Calculated properties

C12H24CaCl2N6O7 (space group C2) / r2SCAN+rVV10 and r2SCAN / wavenumber ν̃ of the most intense IR line 2662 cm⁻¹ / integrated molar absorption coefficient of the strongest IR band 3342 km/mol / total intensity of the IR-active modes 25483 km/mol / highest polar LO phonon frequency 3691 cm⁻¹
PtGaO4 (space group I41md), at 300 kelvin / r²SCAN / median mean free path of heat carriers 73 nm / median group velocity v_g of the heat carriers 3.3 km/s / median phonon scattering time for heat-carrying modes 18 ps
Ba10TiRu4O20 (space group Fmm2) / r²SCAN (remark: may be too low, without LO-TO splitting) / largest phonon frequency in the Brillouin zone 742 cm⁻¹
Ba2SrO3 (space group P-3m1), electrons / r2SCAN with spin–orbit coupling / maximum PF/τ at 300 K 11 ×10¹⁰ W/(m K² s) / maximum PF/τ at 600 K 30 ×10¹⁰ W/(m K² s) / maximum PF/τ at 900 K 52 ×10¹⁰ W/(m K² s)
Y3Sc2Al3O12 garnet / r²SCAN / wavenumber ν̃ of the most intense IR line 659 cm⁻¹ / integrated molar absorption coefficient of the strongest IR band 3146 km/mol / total intensity of the IR-active modes 16868 km/mol / highest polar LO phonon frequency 827 cm⁻¹
YNi2Si2 (space group I4/mmm) / r²SCAN / (1/ρ)(dρ/dT) at 300 K 0.38 % per K / specific electrical resistance at 77 K 2.2 uOhm cm / resistivity of a 8 nm nanowire along the most favorable of the three axes at 300 K 19 uOhm cm / current-weighted carrier mean free path ℓ (300 K) 7.3 nm / Drude lifetime τ_D at T = 300 K 11 fs / electronic part of the thermal conductivity at 300 K derived from the electrical resistivity via the W–F law 44 W/(m K)
melilite-type Ba2MgGe2O7 / r²SCAN / per cent change in a-axis length for a unit-cell volume change of 1 per cent 0.32 / percent change in lattice parameter c per 1% change in volume 0.36
SrCu2O2 (space group I41/amd), electrons / r2SCAN with spin–orbit coupling / Seebeck coefficient at 900 K and a carrier concentration of 1e+18 cm⁻³ -688 μV K⁻¹ / Seebeck coefficient at 900 K and a carrier concentration of 1e+19 cm⁻³ -491 μV K⁻¹ / Seebeck coefficient at 900 K and a carrier concentration of 1e+20 cm⁻³ -300 μV K⁻¹ / Seebeck coefficient at 900 K and a carrier concentration of 1e+21 cm⁻³ -132 μV K⁻¹
BiCuSnS4 (space group Imma), electrons / r2SCAN with spin–orbit coupling (remark: The undoped crystal's own electrons and holes change the coefficient by 10 μV/K or more up to 10¹⁹ per cm³ at 300 K, up to 10²⁰ at 600 K and up to 10²⁰ at 900 K, and the second set's often at heavier doping and lower temperature too. Those values hang on the overlap, and on giving electrons and holes the same relaxation time. r2SCAN can close a real gap. HSE06 gives these bands a gap of 0.29 eV) / Seebeck coefficient at 900 K and a carrier concentration of 1e+18 cm⁻³ -56 μV K⁻¹ / Seebeck coefficient at 900 K and a carrier concentration of 1e+19 cm⁻³ -59 μV K⁻¹ / Seebeck coefficient at 900 K and a carrier concentration of 1e+20 cm⁻³ -86 μV K⁻¹ / Seebeck coefficient at 900 K and a carrier concentration of 1e+21 cm⁻³ -61 μV K⁻¹
InGeSe (space group R-3m) / r2SCAN+rVV10 / averaged In self-IFC 133 N/m / averaged Ge self-IFC 174 N/m / averaged Se self-IFC 114 N/m
TeO2 (space group Pmc21), holes / HSE06 with spin–orbit coupling / Seebeck coefficient at 900 K and a carrier concentration of 1e+18 cm⁻³ 729 μV K⁻¹ / Seebeck coefficient at 900 K and a carrier concentration of 1e+19 cm⁻³ 531 μV K⁻¹ / Seebeck coefficient at 900 K and a carrier concentration of 1e+20 cm⁻³ 334 μV K⁻¹ / Seebeck coefficient at 900 K and a carrier concentration of 1e+21 cm⁻³ 150 μV K⁻¹
antifluorite lithia / r²SCAN / square root of the per-axis mean-square displacement (MSD) of Li at 298 K 0.095 Å / square root of the per-axis mean-square displacement (MSD) of O at 298 K 0.073 Å